DFT results

With revTPSS, we obtain for Zr2CN (R-3m) (remark: doubtful: it includes the strain energy of another functional's geometry) a formation energy of -1.50 eV/atom.

With GGA-PBE, we obtain for Ru4GeSi3 (R3) a formation energy of -0.51 eV/atom.

Calculations on ordered PdGe0.5Si0.5 (Pmn21) with GGA-PBEsol yield a formation energy of -0.56 eV/atom.

Calculations on InGaS2 (P-6m2) with DFT-LDA (remark: doubtful: it includes the strain energy of another functional's geometry) yield a formation energy of -0.64 eV/atom.

With r2SCAN meta-GGA, we obtain for ordered PbZr0.5Ti0.5O3 (Pmm2) (remark: doubtful: it includes the strain energy of another functional's geometry) a formation energy of -2.68 eV/atom.

With optB88-vdW, we obtain for ordered GaTe0.25Se0.375S0.375 (P3m1) (remark: doubtful: it includes the strain energy of another functional's geometry) a formation energy of -0.60 eV/atom.

Calculations on ordered In0.5Ga0.5Sb0.5As0.5 (R3m) with GGA-PBE yield a formation energy of -0.17 eV/atom.

Calculations on Cd1 Mn1 S2 (Cm) with DFT-LDA (remark: doubtful: it includes the strain energy of another functional's geometry) yield a formation energy of -0.63 eV/atom.